compound & system & functional & remark & C_Q (e²qQ/h) of ¹⁷O [MHz] \\
\hline
amorphous In-Ga oxide (In:Ga = 1:2) & O atom (bonded to 2 In and 1 Ga; 3.53 Å from the defect) at an O vacancy (charge +2; the missing O was bonded to 2 In and 1 Ga; nearest metals In at 1.6 Å, Ga at 2.6 Å, In at 2.6 Å, Ga at 3.1 Å and Ga at 3.6 Å) & HSE06 on r2SCAN geometries & such values missed their lab check; a learned potential made the glass; includes a lasting rearrangement of the glass & 5.61 \\
amorphous Ga-Zn-O with Ga:Zn = 5:1 & O atom (bonded to 3 Ga; 3.91 Å from the defect) at interstitial H (charge -1; as a hydroxyl; nearest metals Ga at 2.3 Å, Ga at 2.4 Å, Ga at 2.6 Å, Ga at 2.7 Å and Zn at 3.1 Å) & LAK on r2SCAN geometries & such values missed their lab check; a learned potential made the glass; metals trap two of the electrons & 4.51 \\
amorphous Ga-Zn-O with Ga:Zn = 2:1 & O atom (bonded to 2 Ga and 1 Zn at 1.82 to 2.03 Å), melt-quench model no. 7, without defects & r2SCAN with semicore states & such values missed their lab check; a learned potential made the glass & 5.40 \\